Calculated properties

At the r2SCAN+rVV10 level, Zn2SiSe4 (102) (I-4, tetragonal) shows a γ_surf of 0.69 J/m2.

According to r2SCAN+rVV10, the (102) surface of Al2PbTe (I-42d) has a γ_surf of 0.59 J/m2.

According to PBEsol, Ta6Nb5Rh (011) (Immm, orthorhombic) has a γ_surf of 2.86 J/m2.

According to r2SCAN, Ta3C2 (01-17) (P-3m1, trigonal) has a γ_surf of 2.32 J/m2.

According to r2SCAN, the (11-20) surface of BaCa2MgSi2O8 (P-3) has a γ_surf of 1.13 J/m2.

At the r2SCAN level, ordered Ba0.75Ca0.25Si2 (11-20) (R32, rhombohedral) shows a γ_surf of 0.75 J/m2.

At the r2SCAN level, In2AlP3 (101) (I-4m2, tetragonal) (remark: may be polar) shows a γ_surf of 1.08 J/m2.

According to r2SCAN+rVV10, the (100) surface of BiNiSe (P213) (no spin) has a γ_surf of 0.72 J/m2.

According to r2SCAN, the (331) surface of Sc2Zr2O7 (Fd-3m) (remark: perhaps lowered by a distortion) has a γ_surf of 0.58 J/m2.

According to r2SCAN+rVV10, Cs2TiSe4 (010) (C2/m, monoclinic) has a γ_surf of 0.21 J/m2.

At the r2SCAN level, Heusler Ni2HfAl (110) (non-spin-polarized) shows a γ_surf of 1.90 J/m2.

According to r2SCAN, BaAgZn (0001) (P6_3/mmc, hexagonal) has a γ_surf of 0.62 J/m2.

At the r2SCAN level, CsSrP (001) (P4/nmm, tetragonal) shows a γ_surf of 0.20 J/m2.

According to r2SCAN, NaPd2AuSi2 (121) (Imma, orthorhombic) has a γ_surf of 0.89 J/m2.

According to r2SCAN+rVV10, the (221) surface of ZnTiNb2O8 (C2/c) has a γ_surf of 1.15 J/m2.

At the r2SCAN level, MnCo2Ga4 (201) (P4/mmm, tetragonal) shows a γ_surf of 1.57 J/m2.